Simulation summary

Q: What does DFT-PBEsol give for As3P (space group R3m, no. 160) (wavelength: 633, thickness: 10)?
A: The mean absorption cross section per unit volume of a small sphere in water at wavelengths from 400 to 700 nm is 6.0 μm² per μm³, the mean absorption cross section per unit volume of a small sphere in water at wavelengths from 700 to 1350 nm is 2.2 μm² per μm³ and the avg. imaginary dielectric constant from band-to-band transitions (800–2500 nm) is 61.6.

Task: estimate the DFT-r2SCAN result for Sc3C2Cl (space group P-3m1, no. 164).
Answer: calculated electronic band gap 0.81 eV

Task: estimate the r²SCAN, from the elastic constants result for Sm2OSeF2 (space group P63/m, no. 176).
Answer: polycrystalline P-wave velocity VP 4.80 km/s, polycrystalline transverse sound velocity 2.70 km/s and Debye temperature (TD) derived from the elastic tensor 346 K

Q: What does the Bethe-Salpeter equation (on r²SCAN's bands) give for GeBrF (space group P212121, no. 19) (gap: HSE06)?
A: The BSE binding energy of the lowest singlet exciton is 0.498 eV, the energy separation from S1 to the first bright excitonic state is 0.000 meV, the energy difference ΔE between the first non-dark singlet state and the lowest singlet state is 0.000 meV, the total oscillator strength f_tot of the first bright exciton is 0.67 per nm³, the lowest bright exciton oscillator strength for optimally polarised light is 2.0 per nm³ and the exciton singlet–triplet splitting is 690.0 meV.

Q: What does a learned potential, quasi-harmonic to first order, on a structure that the potential relaxed and DFT didn't give for CeMgRh2 (space group Fm-3m, no. 225)?
A: The direction-averaged linear CTE at 300 K (MLIP) is 11.9 ppm/°C, the average linear CTE (300–1000 K, MLIP) is 12.3 ppm/°C, the average Grüneisen parameter at 300 K from a machine-learning potential is 1.88, the thermal pressure coefficient αK_T at 300 K (MLIP) is 4.15 MPa/K, the αa(300 K) from a machine-learned interatomic potential is 11.9 ppm/°C and the b-axis CTE at 300 K (ML potential) is 11.9 ppm/°C.

Q: What does r²SCAN, for the best-conducting or the mean polarisation give for Cu2Sb (space group P4/nmm) (remark: above a zero of ε1 at 1.91 eV that is too damped to count)?
A: The lowest plasmon resonance energy (max-conductivity or avg. polarization) is 15.34 eV.

Task: estimate the DFT-HSE06 result for 2H-WSe2 (space group P63/mmc).
Answer: calculated smallest valence-to-conduction band separation at the same k-point 1.91 eV
In the lab, it shows a smallest direct gap of 1.73 eV (2H).

Q: What does DFT-HSE06 give for YPS (space group Pnma, no. 62)?
A: The calculated electronic band gap is 0.90 eV.

Q: What does r²SCAN+rVV10 give for HfGeAs2Te6 (space group Cm, no. 8) (gap: G0W0, wavelength: 1064, thickness: 500)?
A: The calculated Kane energy EP of the lowest direct interband transition is 1.34 eV.

Q: What does DFT-r2SCAN give for D022 TaPd3 (space group I4/mmm)?
A: The calculated electronic band gap is 0.00 eV.

Task: estimate the the learned potential PET-MAD, at its own relaxed structure and not DFT's result for Ba3Ag4Ge5 (space group I-4m2).
Answer: V0 (MLIP-relaxed structure) 24.98 Å³ per atom, formation energy from a machine learning potential at its own optimized geometries -0.222 eV per atom and MLIP energy above competing phases (MLIP-relaxed structures) 255 meV atom⁻¹

Q: What does r²SCAN+rVV10 give for KBa3SnSb (space group Pmc21)?
A: The volume is 42.6 Å³ per atom.

Q: What does a learned potential, quasi-harmonic to first order, on a structure that the potential relaxed and DFT didn't give for Ga5Si11As4 (space group P-4m2, no. 115)?
A: The linear thermal expansion coefficient αc at 300 K calculated with a machine learning interatomic potential is 4.9 ppm/°C.

Q: What does DFT-r2SCAN give for mercury gallium telluride (space group Pc, no. 7)?
A: The volume is 32.7 Å³ per atom.

Task: estimate the DFT-r2SCAN result for Cs2SrGeO4 (space group Pmn21, no. 31).
Answer: calculated electronic band gap 3.75 eV

Task: estimate the DFT-r2SCAN result for aluminum monoselenide (space group Pnnm, no. 58).
Answer: E_form -0.77 eV per atom